PET-OMat-S+D3(BJ) (machine-learned potential) run on C8H8Fe2N8O4S2 (P-1), under 0.5 GPa pressure (remark: doubtful: a label or description may not fit the structure that was computed; without LO-TO splitting) finished: highest phonon wavenumber at q = 0 (without LO–TO splitting) = 3154 cm^-1
MACE-MPA-0 (machine-learned potential) run on BaAu3Cu2 (P6/mmm) (remark: without LO-TO splitting) finished: highest phonon wavenumber at q = 0 (without LO–TO splitting) = 188 cm^-1
PET-OMat-S (machine-learned potential) run on MnFe2CoNi (P4mm) (remark: without LO-TO splitting) finished: highest phonon wavenumber at q = 0 (without LO–TO splitting) = 289 cm^-1
MACE-MPA-0 (machine-learned potential) run on CrMn2Ir3 (Amm2) (remark: without LO-TO splitting) finished: highest phonon wavenumber at q = 0 (without LO–TO splitting) = 246 cm^-1
PBEsol run on Cu2PbTe3 (Imm2) (remark: without LO-TO splitting) finished: highest phonon wavenumber at q = 0 (without LO–TO splitting) = 186 cm^-1
BEEF-vdW run on Sr2OPo (P4/nmm) (remark: without LO-TO splitting) finished: highest phonon wavenumber at q = 0 (without LO–TO splitting) = 362 cm^-1
PET-OMAD-S (machine-learned potential) run on CdCu3S3Se (Pmm2) (remark: without LO-TO splitting) finished: highest phonon wavenumber at q = 0 (without LO–TO splitting) = 338 cm^-1
HSE06 run on Ti2VAu (Ama2) (remark: without LO-TO splitting) finished: highest phonon wavenumber at q = 0 (without LO–TO splitting) = 356 cm^-1